Calculated properties

When a CuInP2S6-type monolayer of CuGaP2Se6 at the transition state of uniform reversal with its dipole like the polar form's (polarization up, applied field D/ε0 normal to the layer, positive upward, frozen atoms) is calculated with PBEsol (remark: not checked against measurements), the energy relative to its polar form at -2 V/nm is 21.89 meV per 10-atom cell, the energy relative to its polar form at -1 V/nm is 26.51 meV per 10-atom cell, the energy relative to its polar form at -0.4 V/nm is 29.34 meV per 10-atom cell, the energy relative to its polar form at 0 V/nm is 31.26 meV per 10-atom cell, the energy relative to its polar form at 0.4 V/nm is 33.19 meV per 10-atom cell and the energy relative to its polar form at 1 V/nm is 36.14 meV per 10-atom cell.